Calculated properties

Task: estimate the B2GP-PLYP-D3(BJ)//ωB97X-D3(BJ) result for the gas-phase dissociative electron attachment e⁻ + Mo(CO)3(CNMe) → Mo(CO)2(CNMe)⁻ + CO (CNMe: methyl isocyanide) (remark: not checked against measurements).
Answer: thermochemical threshold at 0 K 0.84 eV

Q: What does ωB97M-V//ωB97X-D3(BJ) give for the gas-phase dissociative ionization e⁻ + Ru(allyl)I → Ru(allyl) + I⁺ + 2 e⁻ (remark: not checked against measurements; includes a large, rough spin-orbit shift)?
A: The thermochemical threshold at 0 K is 13.20 eV.

Task: estimate the CCSD(T)//ωB97X-D3(BJ) result for the gas-phase dissociative ionization e⁻ + BMeCl → BCl + CH3⁺ + 2 e⁻ (remark: not checked against measurements).
Answer: thermochemical threshold at 0 K 12.41 eV

Task: estimate the CCSD(T)//ωB97X-D3(BJ) result for the gas-phase dissociative electron attachment e⁻ + TeH(SMe) → TeH⁻ + SMe (remark: not checked against measurements).
Answer: thermochemical threshold at 0 K 0.02 eV

Task: estimate the ωB97M-V//ωB97X-D3(BJ) result for the gas-phase dissociative electron attachment e⁻ + Zr(NH2)2(NMe2) → Zr(NH2)2⁻ + NMe2 (remark: not checked against measurements).
Answer: thermochemical threshold at 0 K 3.46 eV

Q: What does r²SCAN-D4//ωB97X-D3(BJ) give for the gas-phase dissociative electron attachment e⁻ + HfCp(NH2)2 → HfCp(NH2) + NH2⁻ (remark: not checked against measurements)?
A: The thermochemical threshold at 0 K is 3.91 eV.

Task: estimate the B2GP-PLYP-D3(BJ)//ωB97X-D3(BJ) result for the gas-phase dissociative electron attachment e⁻ + TaCl4(NHMe) → TaCl3(NHMe) + Cl⁻ (remark: not checked against measurements).
Answer: thermochemical threshold at 0 K 0.45 eV

Task: estimate the CCSD(T)//ωB97X-D3(BJ) result for the GaBr2(CO) + Br⁻ channel of DEA to gaseous GaBr3(CO) (remark: not checked against measurements).
Answer: thermochemical threshold at 0 K 0.38 eV

Q: What does PBE0-D3(BJ)//ωB97X-D3(BJ) give for the gas-phase dissociative ionization e⁻ + Sn(allyl)Cl3 → SnCl3 + allyl⁺ + 2 e⁻ (remark: not checked against measurements)?
A: The thermochemical threshold at 0 K is 10.29 eV.

Task: estimate the ωB97M-V//ωB97X-D3(BJ) result for dissociative electron attachment to gas-phase CoF2(OH) producing CoF2⁻ and OH (remark: not checked against measurements).
Answer: thermochemical threshold at 0 K 0.06 eV

Task: estimate the B2GP-PLYP-D3(BJ)//ωB97X-D3(BJ) result for the gas-phase dissociative ionization e⁻ + AlMe(NH2)2 → Al(NH2)2 + CH3⁺ + 2 e⁻ (remark: not checked against measurements).
Answer: thermochemical threshold at 0 K 13.33 eV

Task: estimate the ωB97M-V//ωB97X-D3(BJ) result for the gas-phase dissociative ionization e⁻ + InMe(NHMe) → In(NHMe) + CH3⁺ + 2 e⁻ (remark: not checked against measurements).
Answer: thermochemical threshold at 0 K 10.59 eV

Task: estimate the B2GP-PLYP-D3(BJ)//ωB97X-D3(BJ) result for e + CHFBrI → H + CFBrI+ + 2e (dissociative ionization, gas phase) (remark: this method's mean absolute error is over its lab check's limit).
Answer: thermochemical threshold at 0 K 11.73 eV

Task: estimate the CCSD(T)//ωB97X-D3(BJ) result for the gas-phase dissociative ionization e⁻ + BMe(OiPr) → BMe + OiPr⁺ (rearranged) + 2 e⁻ (remark: not checked against measurements).
Answer: thermochemical threshold at 0 K 10.35 eV

Task: estimate the PBE0-D3(BJ)//ωB97X-D3(BJ) result for the gas-phase dissociative ionization e⁻ + SnCl3(StBu) → SnCl3⁺ + StBu + 2 e⁻ (remark: not checked against measurements).
Answer: thermochemical threshold at 0 K 11.48 eV

Task: estimate the ωB97M-V//ωB97X-D3(BJ) result for the gas-phase dissociative electron attachment e⁻ + SiHFBr2 → SiHBr2 + F⁻ (remark: not checked against measurements).
Answer: thermochemical threshold at 0 K 3.19 eV